Simulation summary

Within r²SCAN, orthorhombic Mn2CoSn (100) (Imm2, #44) is found to have a surface energy of 1.30 J/m2.
tetragonal potassium hexafluorotantalate (KTaF6) (P42/mcm, #132) was studied in r²SCAN, where its shear modulus equals 4 GPa and its Young's modulus equals 11 GPa.
tetragonal Ba5Bi3O (213) (I4/mcm, #140) was studied in r²SCAN (remark: perhaps lowered by a distortion), where its surface energy equals 0.47 J/m2.
Within r²SCAN, orthorhombic Ba3Nb16O23 (010) (Cmmm, #65) is found to have a work function of 2.45 eV.
Within r²SCAN, orthorhombic Nb2Pd (113) (Fmmm, #69) is found to have a work function of 4.48 eV.
Within r²SCAN, orthorhombic CaAgVO4 (Pnma, #62) is found to have a lattice thermal conductivity in its best direction at 300 K by the Boltzmann equation in r2SCAN of 2.28 W/(m K).
MgAg3In3 (R3m) was studied in r²SCAN, where its net moment equals 0.00 μB/atom.
hexagonal LaGa2 (P6/mmm, #191) (wavelength: 555, thickness: 200) was studied in PBEsol, where its yellowness b* equals -4, its chroma C* equals 4, its share of sunlight that a flat surface absorbs equals 49 %, its transmittance of daylight through a film 200 nm thick equals 0.00 %, its width of the hyperbolic range of photon energy equals 0.00 eV and its contrast of the reflectance between polarisations at 555 nm equals 6 points.
Within derived from AMSET without the carriers' screening of phonons (r2SCAN's bands fitted to HSE06's, with spin-orbit coupling), and from the phonons' Boltzmann equation (r2SCAN+rVV10), perovskite CaZrS3 (Pnma) is found to have a peak figure of merit with holes at 600 K for the lattice scaled from 300 K of 0.158.
Within HSE06, Ce3VO6 (R-3) is found to have a calculated least direct gap of 1.42 eV.
Within r2SCAN+rVV10, rhombohedral Bi8Se3 (R-3m, #166) is found to have an energy of formation of -0.19 eV/atom.
Cu2TiAl (Fm-3m) was studied in r2SCAN, from the optical spectrum, where its plasma energy of the free electrons equals 4.84 eV.
trigonal SrLa2Te3 (P-3m1, #164) was studied in r2SCAN+rVV10, where its net moment equals 0.00 μB/atom.
Within the bands' velocities (r2SCAN, with PBEsol's spin-orbit correction), rhombohedral Ta5W2 (R-3m, #166) is found to have a plasma energy in r2SCAN, with any correction for spin-orbit coupling of 6.15 eV.
Within r²SCAN, HoNi3Be2 (P6/mmm) is found to have an energy of formation of -0.48 eV/atom.
Within r²SCAN, monoclinic Ba2Cu2ThS5 (10-1) (C2/m, #12) is found to have an ionization energy of 4.94 eV.